At the rev-vdW-DF2 level, the reaction H2* → 2 H* on Ir(111) precovered with 5.8 N per nm² (1.03 nm² cell) (remark: this method missed its lab check on clean surfaces' barriers; the saddle is mainly another motion than the bond's breaking) shows a reverse activation barrier from the separately adsorbed products of 0.88 eV and an energy of the transition state relative to the gas-phase reactant of -0.05 eV.